[r2SCAN+rVV10] PbCN₂ [Pnma]: lead electric field gradient (Vzz) = -24.7 ×10²¹ V/m², ηQ(Pb) = 0.08, carbon electric field gradient (Vzz) = -3.81 ×10²¹ V/m², ηQ(C) = 0.01
[r²SCAN] Ba₂Mg₃InGe₄ [P-4m2]: barium electric field gradient (Vzz) = -1.91 ×10²¹ V/m², ηQ(Ba) = 0.72, magnitude of the Ba quadrupole coupling constant = 10.9 MHz, highest nuclear quadrupole resonance frequency of barium = 5.89 MHz, indium electric field gradient (Vzz) = -1.11 ×10²¹ V/m², ηQ(In) = 0.00
[r²SCAN] YTiNbO₆ [P-31c]: yttrium electric field gradient (Vzz) = -1.25 ×10²¹ V/m², ηQ(Y) = 0.00, titanium electric field gradient (Vzz) = 0.71 ×10²¹ V/m², ηQ(Ti) = 0.00, magnitude of the Ti quadrupole coupling constant = 4.23 MHz, highest nuclear quadrupole resonance frequency of titanium = 0.907 MHz
[r²SCAN] BaSiF₆ [R-3m]: fluorine electric field gradient (Vzz) = 10.3 ×10²¹ V/m², ηQ(F) = 0.29
[r2SCAN+rVV10] Sr₄PbCl₁₀ [I4/m]: strontium electric field gradient (Vzz) = 0.051 ×10²¹ V/m², ηQ(Sr) = 0.98, magnitude of the Sr quadrupole coupling constant = 0.374 MHz, highest nuclear quadrupole resonance frequency of strontium = 0.057 MHz, lead electric field gradient (Vzz) = -0.09 ×10²¹ V/m², ηQ(Pb) = 0.00
[r²SCAN] Ti₃BO [Cmcm]: boron electric field gradient (Vzz) = -0.12 ×10²¹ V/m², ηQ(B) = 0.65, magnitude of the B quadrupole coupling constant = 0.121 MHz, highest nuclear quadrupole resonance frequency of boron = 0.064 MHz, oxygen electric field gradient (Vzz) = 1.71 ×10²¹ V/m², ηQ(O) = 0.95
[r²SCAN] Pd₃Se₄ [Fd-3m]: selenium electric field gradient (Vzz) = 3.06 ×10²¹ V/m², ηQ(Se) = 0.00
[r²SCAN] Ca₃MgCu₂ [C2/m]: magnesium electric field gradient (Vzz) = -1.40 ×10²¹ V/m², ηQ(Mg) = 0.85, magnitude of the Mg quadrupole coupling constant = 6.71 MHz, highest nuclear quadrupole resonance frequency of magnesium = 1.82 MHz
[r2SCAN+rVV10] Ag₂SbTe₂ [P-1]: antimony electric field gradient (Vzz) = -23.5 ×10²¹ V/m², ηQ(Sb) = 0.50, magnitude of the Sb quadrupole coupling constant = 309 MHz, highest nuclear quadrupole resonance frequency of antimony = 88.7 MHz
[r²SCAN] CaLa₂Cu [P4mm]: calcium electric field gradient (Vzz) = -0.44 ×10²¹ V/m², ηQ(Ca) = 0.00, magnitude of the Ca quadrupole coupling constant = 0.430 MHz, highest nuclear quadrupole resonance frequency of calcium = 0.092 MHz, copper electric field gradient (Vzz) = -0.98 ×10²¹ V/m², ηQ(Cu) = 0.00
[r²SCAN] Li₂PbBeO₄ [I-4]: oxygen electric field gradient (Vzz) = 11.5 ×10²¹ V/m², ηQ(O) = 0.31, magnitude of the O quadrupole coupling constant = 7.11 MHz, highest nuclear quadrupole resonance frequency of oxygen = 2.10 MHz
[r²SCAN] LaZnSn [P6₃/mmc]: lanthanum electric field gradient (Vzz) = 2.07 ×10²¹ V/m², ηQ(La) = 0.00, magnitude of the La quadrupole coupling constant = 10.3 MHz, highest nuclear quadrupole resonance frequency of lanthanum = 2.21 MHz, zinc electric field gradient (Vzz) = 1.92 ×10²¹ V/m², ηQ(Zn) = 0.00